monoclinic hafnium dioxide (P2₁/c), lanthanum-copper pair (La_Hf–Cuᵢ), spin state with total moment 1 μB for defect charge +1 and 0 μB for defect charge 0
functional: HISS + one-dimensional multiphonon theory with HSE06 coupling
remark: one vibration describes it poorly; other routes probably dominate; such values missed their lab check badly, and real capture can be far faster
electron-capture cross section of the +1 charge state at 300 K, direct multiphonon process: 9.8e-24 cm²

wurtzite aluminium nitride, scandium-hydrogen pair (Sc_Al–Hᵢ), spin state with total moment 1 μB for defect charge 0 and 0 μB for defect charge -1
functional: HSE06 + one-dimensional multiphonon theory
remark: one charge is never the lowest (negative U); other routes probably dominate; such values missed their lab check badly, and real capture can be far faster
σ_p(T = 300 K) for direct multiphonon capture of a hole at a defect of charge -1: 1.2e-17 cm²
σ_p(T = 150 K) for direct multiphonon capture of a hole at a defect of charge -1: 1.8e-17 cm²
σ_p(T = 450 K) for direct multiphonon capture of a hole at a defect of charge -1: 1.3e-17 cm²
direct multiphonon hole capture coefficient at 300 K for the defect in charge state -1: 1.1e-10 cm³/s
apparent activation energy E_σ for hole capture at charge -1, from the cross-section near 300 K: 0.00 eV

ordered Hf₀.₅Zr₀.₅O₂ (Pc), oxygen–zirconium divacancy (VO–VZr), 1Hf+2Zr-coordinated O site (mean 2.11 Å), net spin polarization 0 μB in the -2 charge state and 1 μB in the -3 charge state
functional: HSE06 + one-dimensional multiphonon theory
remark: such values missed their lab check badly, and real capture can be far faster
electron-capture cross section of the -2 charge state at 300 K, direct multiphonon process: 3.8e-19 cm²
electron-capture cross section of the -2 charge state at 150 K, direct multiphonon process: 1.8e-20 cm²
electron-capture cross section of the -2 charge state at 450 K, direct multiphonon process: 1.6e-18 cm²
electron capture coefficient C_n at 300 K by direct multiphonon capture, initial charge state -2: 3.3e-12 cm³/s
E_a of the electron capture cross section around 300 K, defect initially in charge state -2: 0.10 eV

4H-SiC (P63mc), Mg on Si's site next to Si on C's site, on the quasi-cubic site of C and the quasi-cubic site of Si, net spin 1 μB at charge +1 and 0 μB at charge 0, in a metastable form at charge +1
functional: HSE06 + one-dimensional multiphonon theory
remark: one charge is never the lowest (negative U); from an extrapolated curve; depends on where the coupling is taken; such values missed their lab check badly, and real capture can be far faster
σ_p(T = 300 K) for direct multiphonon capture of a hole at a defect of charge 0: 2.6e-14 cm²
σ_p(T = 150 K) for direct multiphonon capture of a hole at a defect of charge 0: 3.2e-14 cm²
σ_p(T = 450 K) for direct multiphonon capture of a hole at a defect of charge 0: 2.3e-14 cm²
direct multiphonon hole capture coefficient at 300 K for the defect in charge state 0: 2.4e-07 cm³/s
apparent activation energy E_σ for hole capture at charge 0, from the cross-section near 300 K: -0.01 eV